Calculated properties

We ran DFT (PBEsol) on the (112̄0) facet of rhombohedral HfZr₂N (space group R3̄m) (4.8 Å thin film) and found that its density of electronic states g(E) within roughly 0.2 eV on either side of the Fermi level is 1.034 states/eV per atom.
We ran DFT (PBEsol) on orthorhombic TiCo₇Ni (space group Imm2) and found that its average nearest-neighbor distance around Co (CN = 12) is 2.473 Å.
When an In_{Sn} center (site 1 of 2) in tetragonal Ba₄Sn₃O₁₀ (space group I4/mmm) (substituted fraction x = 1/6) is calculated with DFT (PBEsol), the net spin magnetic moment per cell is 0.999 Bohr magnetons and the largest local spin magnetic moment μ_spin is 0.101 Bohr magnetons.
When a neutral La vacancy (site 1 of 2) in La2Cd2PSbO2 (space group P4mm) (32-atom cell, from the pure elements) is calculated with hybrid DFT (HSE06) (remark: doubtful: it includes the strain energy of another functional's geometry), the E_f is 7.46 eV.
We ran DFT (r2SCAN) on monoclinic Mg₃Hg₂STe₄ (space group Cm) and found that its volume per atom is 32.4 Å3/atom.
When PtTe2 (space group P63mc) is calculated with DFT (LDA), the density of electronic states g(E) within roughly 0.2 eV on either side of the Fermi level is 0.352 states/eV per atom.
When the (100) facet of tetragonal Ta₆WMo (space group I4/mmm) (11.4 Å thin film) is calculated with DFT (r2SCAN), the mean NN distance is 2.747 Å, the slab thickness between the outermost nuclei is 9.035 Å and the minimum interatomic distance is 2.692 Å.
When a neutral In vacancy (13-fold site) in Ag4CuIn (space group Cm) (36-atom cell, from the pure elements) is calculated with DFT (PBEsol), the E_f is 1.03 eV.